{"formula": "amorphous oxide of In and Zn in the atomic ratio 5:1", "case": "O atom (bonded to 2 In and 1 Zn; 3.30 Å from the defect) at interstitial H (charge -1; as H on metal; nearest metals In at 1.9 Å, In at 2.0 Å, In at 2.8 Å, Zn at 3.0 Å and In at 3.2 Å)", "xc": "r2SCAN", "remark": "such values missed their lab check; a learned potential made the glass; usually not the lowest form at this charge; includes a lasting rearrangement of the glass", "¹⁷O C_Q [MHz]": 6.37, "asymmetry parameter η of the electric field gradient tensor": 0.58}
{"formula": "a-In–Ga–Zn–O with cation ratio In:Ga:Zn = 4:2:3", "case": "O atom (bonded to 3 In; 3.66 Å from the defect) at an O vacancy with one H 2.7 Å away (charge -1; as H on metal; the missing O was bonded to 1 In, 1 Ga and 1 Zn; the metals nearest to the vacant site are Zn at 1.8 Å, In at 1.8 Å, In at 2.8 Å, In at 2.9 Å and Ga at 3.1 Å)", "xc": "r2SCAN", "remark": "such values missed their lab check; a learned potential made the glass; metals trap two of the electrons, and in HSE06 such forms are almost never as stable as charge +1; the sign means little, as η is near 1", "¹⁷O C_Q [MHz]": -4.08, "asymmetry parameter η of the electric field gradient tensor": 0.97}
{"formula": "amorphous InGaZnO4 (cooled at 3 K/ps)", "case": "O atom (neighbours Zn at 1.97 Å (which has 4 O), In at 2.15 Å (5 O), In at 2.18 Å (3 O), Zn at 2.27 Å (5 O); 3.51 Å from the defect) at an O vacancy holding one H (charge -1; as H on metal; the missing O was bonded to 1 In, 1 Ga and 1 Zn; nearest metals Ga at 1.6 Å, In at 1.9 Å, Zn at 1.9 Å, Ga at 3.2 Å and In at 3.5 Å)", "xc": "r2SCAN", "remark": "such values missed their lab check; a learned potential made the glass; metals trap two of the electrons, and in HSE06 such forms are almost never as stable as charge +1; includes a lasting rearrangement of the glass", "¹⁷O C_Q [MHz]": 3.49, "asymmetry parameter η of the electric field gradient tensor": 0.28}
{"formula": "amorphous In-Ga-Zn oxide (In:Ga:Zn = 3:2:1)", "case": "O atom (bonded to 1 In and 2 Ga; to 2 In and 2 Ga without the defect; 2.29 Å from the defect) at an O vacancy (charge 0; the missing O was bonded to 1 In and 2 Ga; nearest metals Ga at 1.5 Å, In at 1.9 Å, Ga at 2.2 Å, Ga at 3.4 Å and Ga at 3.5 Å)", "xc": "r2SCAN", "remark": "such values missed their lab check; a learned potential made the glass", "¹⁷O C_Q [MHz]": 5.57, "asymmetry parameter η of the electric field gradient tensor": 0.16}
{"formula": "a-In–Ga–Zn–O with cation ratio In:Ga:Zn = 3:1:1", "case": "O atom (bonded to 1 In, 1 Ga and 2 Zn; 3.56 Å from the defect) at interstitial H (charge -1; as H on metal; nearest metals Zn at 1.6 Å, In at 2.3 Å, In at 2.6 Å, Zn at 3.7 Å and Ga at 3.7 Å)", "xc": "LAK on r²SCAN geometries", "remark": "such values missed their lab check; a learned potential made the glass; usually not the lowest form at this charge; includes a lasting rearrangement of the glass", "¹⁷O C_Q [MHz]": -2.78}
{"formula": "amorphous oxide of In and Zn in the atomic ratio 2:1", "case": "O atom (bonded to 3 In; 3.30 Å from the defect) at an O vacancy holding one H (charge -1; as H on metal; the missing O was bonded to 3 In; nearest metals In at 1.8 Å, In at 2.1 Å, In at 2.7 Å, In at 3.5 Å and In at 3.6 Å)", "xc": "r2SCAN", "remark": "such values missed their lab check; a learned potential made the glass; it may ionize in a larger cell; metals trap two of the electrons, and in HSE06 such forms are almost never as stable as charge +1", "¹⁷O C_Q [MHz]": 5.86, "asymmetry parameter η of the electric field gradient tensor": 0.64}
{"formula": "amorphous oxide of Ga and Zn in the atomic ratio 1:5", "case": "O atom (bonded to 4 Zn; 2.83 Å from the defect) at an O vacancy (charge +2; the missing O was bonded to 4 Zn; nearest metals Zn at 2.3 Å, Zn at 2.4 Å, Zn at 2.6 Å, Zn at 3.3 Å and Zn at 3.4 Å)", "xc": "LAK on r²SCAN geometries", "remark": "such values missed their lab check; a learned potential made the glass; the sign means little, as η is near 1", "¹⁷O C_Q [MHz]": 2.20}
{"formula": "a-In–Ga–Zn–O with cation ratio In:Ga:Zn = 2:3:1", "case": "O atom (bonded to 1 In, 2 Ga and 1 Zn at 1.87 to 2.20 Å), defect-free, melt-quenched sample 8", "xc": "r²SCAN with semicore states", "remark": "such values missed their lab check; a learned potential made the glass", "¹⁷O C_Q [MHz]": 3.16}
{"formula": "amorphous oxide of In and Ga in the atomic ratio 3:1", "case": "O atom (bonded to 4 In; 2.74 Å from the defect) at an O vacancy holding two H (charge 0; as two H on metals; the missing O was bonded to 3 In and 1 Ga; nearest metals In at 2.1 Å, Ga at 2.2 Å, In at 2.3 Å, In at 2.4 Å and In at 3.3 Å)", "xc": "HSE06 on r²SCAN geometries", "remark": "such values missed their lab check; a learned potential made the glass", "¹⁷O C_Q [MHz]": 2.17}
{"formula": "amorphous oxide of Ga and Zn in the atomic ratio 1:1", "case": "O atom (bonded to 2 Ga and 2 Zn; 2.97 Å from the defect) at interstitial H (charge -1; as a hydroxyl; nearest metals Zn at 2.4 Å, Zn at 2.5 Å, Ga at 2.6 Å, Ga at 2.7 Å and Zn at 2.7 Å)", "xc": "LAK on r²SCAN geometries", "remark": "such values missed their lab check; a learned potential made the glass; metals trap two of the electrons; includes a lasting rearrangement of the glass", "¹⁷O C_Q [MHz]": 2.57}
{"formula": "amorphous oxide of In and Ga in the atomic ratio 1:2", "case": "O atom (bonded to 3 Ga; 2.89 Å from the defect) at an O vacancy (charge 0; the missing O was bonded to 3 Ga; nearest metals Ga at 1.5 Å, In at 2.2 Å, Ga at 2.8 Å, Ga at 2.9 Å and Ga at 3.4 Å)", "xc": "HSE06 on r²SCAN geometries", "remark": "such values missed their lab check; a learned potential made the glass", "¹⁷O C_Q [MHz]": 5.47}
{"formula": "a-In–Ga–Zn–O with cation ratio In:Ga:Zn = 2:1:1", "case": "O atom (bonded to 3 In; 3.33 Å from the defect) at two interstitial H from a split H2 (charge 0; as one H on metal and a hydroxyl; the metals nearest to either H are In at 1.7 Å, Zn at 2.5 Å, Ga at 2.6 Å, In at 2.6 Å and Ga at 3.0 Å)", "xc": "HSE06 on r²SCAN geometries", "remark": "such values missed their lab check; a learned potential made the glass; the structure isn't a minimum in HSE06", "¹⁷O C_Q [MHz]": 5.47}
{"formula": "amorphous Ga2O3", "case": "O atom (bonded to 3 Ga; 3.37 Å from the defect) at an O vacancy with one H 2.1 Å away (charge -1; as H on metal; the missing O was bonded to 3 Ga; the metals nearest to the vacant site are Ga at 1.4 Å, Ga at 1.6 Å, Ga at 2.2 Å, Ga at 3.2 Å and Ga at 3.6 Å)", "xc": "r2SCAN", "remark": "such values missed their lab check; a learned potential made the glass; metals trap two of the electrons", "¹⁷O C_Q [MHz]": 6.14, "asymmetry parameter η of the electric field gradient tensor": 0.68}
{"formula": "a-In–Ga–Zn–O with cation ratio In:Ga:Zn = 1:2:1", "case": "O atom (bonded to 3 Ga; 3.92 Å from the defect) at an O vacancy holding one H (charge -1; as H on metal; the missing O was bonded to 1 In and 2 Ga; nearest metals Ga at 1.9 Å, Ga at 1.9 Å, Zn at 3.0 Å, Ga at 3.1 Å and Ga at 3.2 Å)", "xc": "r2SCAN", "remark": "such values missed their lab check; a learned potential made the glass; it may ionize in a larger cell; metals trap two of the electrons, and in HSE06 such forms are almost never as stable as charge +1; includes a lasting rearrangement of the glass", "¹⁷O C_Q [MHz]": 4.89, "asymmetry parameter η of the electric field gradient tensor": 0.68}
{"formula": "amorphous In-Ga-Zn oxide (In:Ga:Zn = 3:1:2)", "case": "O atom (bonded to 3 In; 3.71 Å from the defect) at an O vacancy with one H 2.0 Å away (charge -1; as H on metal; the missing O was bonded to 3 In; the metals nearest to the vacant site are In at 1.7 Å, In at 1.7 Å, In at 2.2 Å, Ga at 3.6 Å and Ga at 3.6 Å)", "xc": "r2SCAN", "remark": "such values missed their lab check; a learned potential made the glass; metals trap two of the electrons, and in HSE06 such forms are almost never as stable as charge +1", "¹⁷O C_Q [MHz]": 4.06, "asymmetry parameter η of the electric field gradient tensor": 0.62}
{"formula": "amorphous In2O3", "case": "O atom (bonded to 3 In; 3.70 Å from the defect) at interstitial H (charge +1; as a hydroxyl; nearest metals In at 2.6 Å, In at 2.6 Å, In at 2.6 Å, In at 2.7 Å and In at 2.8 Å)", "xc": "LAK on r²SCAN geometries", "remark": "such values missed their lab check; a learned potential made the glass", "¹⁷O C_Q [MHz]": 4.24}
{"formula": "amorphous oxide of In and Ga in the atomic ratio 1:5", "case": "O atom (bonded to 1 In and 2 Ga; 3.27 Å from the defect) at an O vacancy with one H 3.2 Å away (charge -1; as H on metal; the missing O was bonded to 3 Ga; the metals nearest to the vacant site are Ga at 1.6 Å, In at 1.8 Å, Ga at 2.1 Å, Ga at 3.1 Å and Ga at 3.4 Å)", "xc": "LAK on r²SCAN geometries", "remark": "such values missed their lab check; a learned potential made the glass; metals trap two of the electrons, and in HSE06 such forms are almost never as stable as charge +1", "¹⁷O C_Q [MHz]": 4.49}
{"formula": "a-In–Ga–Zn–O with cation ratio In:Ga:Zn = 10:1:1", "case": "O atom (bonded to 3 In and 1 Ga; 3.84 Å from the defect) at an O vacancy (charge 0; the missing O was bonded to 2 Ga and 1 Zn; nearest metals Ga at 1.5 Å, Ga at 1.7 Å, Zn at 2.1 Å, Ga at 3.2 Å and In at 3.5 Å)", "xc": "HSE06 on r²SCAN geometries", "remark": "such values missed their lab check; a learned potential made the glass; it may ionize in a larger cell; the sign means little, as η is near 1", "¹⁷O C_Q [MHz]": -2.57}
{"formula": "amorphous oxide of In and Zn in the atomic ratio 1:3", "case": "O atom (bonded to 2 In and 2 Zn at 1.96 to 2.26 Å), defect-free, melt-quenched sample 5", "xc": "LAK on r²SCAN geometries", "remark": "such values missed their lab check; a learned potential made the glass; the sign means little, as η is near 1", "¹⁷O C_Q [MHz]": 2.56}
{"formula": "amorphous oxide of In and Zn in the atomic ratio 1:1", "case": "O atom (bonded to 3 In at 2.07 to 2.14 Å), defect-free, melt-quenched sample 6", "xc": "r²SCAN with semicore states", "remark": "such values missed their lab check; a learned potential made the glass", "¹⁷O C_Q [MHz]": 5.09}
{"formula": "a-In–Ga–Zn–O with cation ratio In:Ga:Zn = 2:1:2", "case": "O atom (neighbours Ga at 1.86 Å (which has 5 O), Zn at 1.89 Å (5 O), Zn at 1.90 Å (4 O); 3.94 Å from the defect) at an O vacancy (charge +2; the missing O was bonded to 3 In and 1 Zn; nearest metals Zn at 2.0 Å, In at 2.2 Å, In at 2.6 Å, Zn at 2.8 Å and In at 3.2 Å)", "xc": "r2SCAN", "remark": "such values missed their lab check; a learned potential made the glass", "¹⁷O C_Q [MHz]": 4.45, "asymmetry parameter η of the electric field gradient tensor": 0.33}
{"formula": "amorphous oxide of In and Ga in the atomic ratio 2:1", "case": "O atom (bonded to 3 In and 1 Ga at 1.89 to 2.60 Å), defect-free, melt-quenched sample 5", "xc": "LAK on r²SCAN geometries", "remark": "such values missed their lab check; a learned potential made the glass", "¹⁷O C_Q [MHz]": 4.29}
{"formula": "amorphous In-Ga-Zn oxide (In:Ga:Zn = 1:1:2)", "case": "O atom (bonded to 1 In and 2 Ga; 3.09 Å from the defect) at an O vacancy holding one H (charge -1; as H on metal; the missing O was bonded to 2 Ga and 1 Zn; nearest metals Ga at 1.5 Å, Ga at 1.7 Å, Zn at 2.1 Å, Zn at 3.2 Å and Zn at 3.4 Å)", "xc": "LAK on r²SCAN geometries", "remark": "such values missed their lab check; a learned potential made the glass; metals trap two of the electrons, and in HSE06 such forms are almost never as stable as charge +1", "¹⁷O C_Q [MHz]": 4.80}
{"formula": "amorphous Ga-Zn oxide (Ga:Zn = 5:1)", "case": "O atom (bonded to 3 Ga at 1.81 to 2.09 Å), defect-free, quenched sample 6", "xc": "LAK on r²SCAN geometries", "remark": "such values missed their lab check; a learned potential made the glass", "¹⁷O C_Q [MHz]": 3.80}
{"formula": "a-In–Ga–Zn–O with cation ratio In:Ga:Zn = 1:3:6", "case": "O atom (bonded to 1 Ga and 3 Zn; 3.12 Å from the defect) at an O vacancy (charge 0; the missing O was bonded to 1 In, 1 Ga and 2 Zn; nearest metals Zn at 1.6 Å, Zn at 1.7 Å, In at 2.2 Å, Ga at 2.4 Å and Zn at 2.8 Å)", "xc": "HSE06 on r²SCAN geometries", "remark": "such values missed their lab check; a learned potential made the glass", "¹⁷O C_Q [MHz]": -3.35}
{"formula": "amorphous In-Ga oxide (In:Ga = 1:1)", "case": "O atom (bonded to 3 In and 1 Ga; to 2 In and 1 Ga without the defect; 2.74 Å from the defect) at interstitial H (charge -1; as H on metal; nearest metals In at 1.8 Å, In at 2.0 Å, Ga at 3.1 Å, Ga at 3.5 Å and Ga at 3.7 Å)", "xc": "HSE06 on r²SCAN geometries", "remark": "such values missed their lab check; a learned potential made the glass; usually not the lowest form at this charge", "¹⁷O C_Q [MHz]": 2.61}
{"formula": "a-In–Ga–Zn–O with cation ratio In:Ga:Zn = 5:1:3", "case": "O atom (bonded to 4 In at 2.15 to 2.39 Å), defect-free, melt-quenched sample 5", "xc": "r²SCAN with semicore states", "remark": "such values missed their lab check; a learned potential made the glass", "¹⁷O C_Q [MHz]": 2.79}
{"formula": "a-In–Ga–Zn–O with cation ratio In:Ga:Zn = 1:1:4", "case": "O atom (bonded to 2 In and 1 Ga; 3.22 Å from the defect) at an O vacancy (charge 0; the missing O was bonded to 1 In and 3 Zn; nearest metals Zn at 1.5 Å, Zn at 1.6 Å, Zn at 1.6 Å, In at 2.4 Å and Zn at 3.6 Å)", "xc": "r2SCAN", "remark": "such values missed their lab check; a learned potential made the glass", "¹⁷O C_Q [MHz]": 3.93, "asymmetry parameter η of the electric field gradient tensor": 0.83}
{"formula": "amorphous Ga-Zn oxide (Ga:Zn = 2:1)", "case": "O atom (bonded to 2 Ga and 1 Zn; 3.55 Å from the defect) at interstitial H (charge -1; as a hydroxyl; nearest metals Zn at 2.3 Å, Ga at 2.4 Å, Ga at 2.5 Å, Ga at 2.7 Å and Ga at 2.8 Å)", "xc": "HSE06 on r²SCAN geometries", "remark": "such values missed their lab check; a learned potential made the glass; metals trap two of the electrons; includes a lasting rearrangement of the glass", "¹⁷O C_Q [MHz]": 3.89}
{"formula": "amorphous oxide of In and Zn in the atomic ratio 1:2", "case": "O atom (bonded to 1 In and 3 Zn; 3.47 Å from the defect) at an O vacancy (charge 0; the missing O was bonded to 1 In and 3 Zn; nearest metals Zn at 1.7 Å, Zn at 1.8 Å, In at 2.2 Å, Zn at 2.7 Å and In at 3.0 Å)", "xc": "HSE06 on r²SCAN geometries", "remark": "such values missed their lab check; a learned potential made the glass; it may ionize in a larger cell; includes a lasting rearrangement of the glass", "¹⁷O C_Q [MHz]": -1.23}
{"formula": "amorphous oxide of In and Zn in the atomic ratio 1:5", "case": "O atom (bonded to 2 In and 2 Zn; 3.16 Å from the defect) at interstitial H (charge -1; as H on metal; nearest metals Zn at 1.7 Å, Zn at 1.7 Å, Zn at 2.9 Å, Zn at 3.1 Å and Zn at 3.2 Å)", "xc": "HSE06 on r²SCAN geometries", "remark": "such values missed their lab check; a learned potential made the glass; usually not the lowest form at this charge; the sign means little, as η is near 1", "¹⁷O C_Q [MHz]": 2.61}
{"formula": "a-In–Ga–Zn–O with cation ratio In:Ga:Zn = 4:1:1", "case": "O atom (bonded to 2 In, 1 Ga and 1 Zn; 2.96 Å from the defect) at an O vacancy with one H 2.9 Å away (charge -1; as H on metal; the missing O was bonded to 3 In and 1 Zn; the metals nearest to the vacant site are In at 1.9 Å, In at 2.1 Å, Zn at 2.2 Å, In at 2.2 Å and In at 3.6 Å)", "xc": "r2SCAN", "remark": "such values missed their lab check; a learned potential made the glass; it may ionize in a larger cell; metals trap two of the electrons, and in HSE06 such forms are almost never as stable as charge +1", "¹⁷O C_Q [MHz]": -2.31, "asymmetry parameter η of the electric field gradient tensor": 0.22}